First-principles data

We ran r²SCAN on a barium substitutional on cesium (Ba_Cs) in CsFeF4 (space group Pbcm, orthorhombic) (on 1 of 4 sublattice sites) (remark: not the ground state; doubtful: it includes the strain energy of another functional's geometry) and found that its substitution energy is -3.24 eV.
We ran PET-OMAD-S (machine-learned potential) on a silver substitutional on zinc (Ag_Zn) in ZnInGa3 (space group P1, triclinic) (on 1 of 5 sublattice sites) and found that its substitution energy is -0.04 eV.
We ran rev-vdW-DF2 on C substituting for N (site 4 of 6) in AlB2N3 (space group Pm) (1 in 36) (remark: doubtful: it includes the strain energy of another functional's geometry) and found that its substitution energy is 3.75 eV.
We ran r2SCAN+D3(BJ) on a selenium substitutional on sulfur (Se_S) in BH3S (space group Pmc21, orthorhombic) (on 1 of 12 sublattice sites) (remark: doubtful: the cell isn't fully relaxed) and found that its substitution energy is 0.71 eV.